Computed values

Co2PtNi2, (001) film, about 8 Å thick ({110} on the underlying tetragonal axes); GGA-PBEsol; density of states within about 0.2 eV of the Fermi level 1.422 states/eV per atom; spin polarisation near the Fermi level -70.37 %; largest spin moment on one atom 2.036 μB
Sn₂ZrSe₆, 2D form; MS1; ionization potential 6.4 eV
In₄Ag₈YCe₃ (Pm-3m); PET-OMat-S (machine-learned potential); transverse speed of sound in a polycrystal 1.682 km/s; elastic Debye temperature 199.4 K
Cd₄Pt₂Sr (P4₂/mnm), Sr_{Pt} (q = 0) center, 28-atom cell, from the pure elements; r²SCAN; formation energy 2.5 eV
CaPtGa (P-6m2), neutral Ca vacancy, 36-atom cell, from the pure elements; r2SCAN-L (remark: doubtful: it includes the strain energy of another functional's geometry); formation energy 3.0 eV
(001)-oriented Ni₂HfTe₃ surface (C2/m), 14.2 Å film; GGA-PBEsol; density of states within about 0.2 eV of the Fermi level 0.860 states/eV per atom
Zn₃NiLa₂ (Pmm2), Cd_{Zn} center (next to 1 Ni and 2 Zn), 1 in 12; GGA-PBEsol; substitution energy 0.1 eV
(10-10)-oriented Zn₄Au₃Rh₂ surface (P-3m1), 7.4 Å film; vdW-DF3-opt1; work function 4.8 eV
Ti4NbGa3 (I4/mmm), (100) surface, 10.9 Å film; r²SCAN; surface energy 1.9 J/m²
Zn₃Pt₄Mg (I4/mmm), Cd_{Zn} center (next to 4 Mg and 8 Pt), 1 in 15; MS-B86bl; density of states within about 0.4 eV of the Fermi level 0.231 states/eV per atom
Ac2MnNiO6 (C2/m), neutral Ni-on-Mn antisite, 40-atom cell, from the pure elements; HSE (remark: doubtful: it includes the strain energy of another functional's geometry); formation energy 3.3 eV
1T-PdS₂; vdW-DF-C09; density of states within about 0.4 eV of the Fermi level 0.333 states/eV per atom